1. VBO4 (space group I41/amd): r2SCAN mean atomic volume 8 Å^3/atom
2. rhombohedral BiAsF6 (space group R3): a switching path ideal switching field 29.1 MV/cm
3. Nb2Se (space group C2/m): r²SCAN, for the best-conducting or the mean polarisation first plasmon energy E_p (best-conducting or mean polarisation) 21.85 eV
4. tetragonal LaAu2Si2 (space group I4/mmm), element: Au: PBEsol, harmonic minimum PBEsol ω_opt at Γ (< 0 if imaginary) 64 cm^-1, PBEsol maximum zone-center phonon frequency without the nonanalytic term 417 cm^-1, lowest phonon frequency at cell-doubling q-points (PBEsol, negative if imaginary) 52 cm^-1, PBEsol frequency of the most unstable phonon mode (negative, or 0 if no mode is unstable) 0 cm^-1, upper edge of the PBEsol phonon spectrum 417 cm^-1, PBEsol mean phonon frequency ⟨ω⟩ 162 cm^-1
5. SnICl (space group P21/c): G0W0@r²SCAN (with r²SCAN's spin-orbit coupling added) calculated direct bandgap E_g,dir (G0W0 with SOC) 3.75 eV, calculated G0W0+SOC direct–fundamental gap difference 0.00 eV
6. trigonal Mg2WTe2Cl4 (space group P3m1): r²SCAN+rVV10 calculated Kane energy at the minimum direct band gap 2.15 eV
7. Ba3CdIn2 (space group P-3m1), pair: Cd In: a learned potential, in random cells that it relaxed and DFT didn't energy of atomic ordering from a machine-learning force field (MLFF) -6 meV per atom
8. monoclinic BaCuBr3 (space group Cc): r²SCAN+rVV10 mean atomic volume 30 Å^3/atom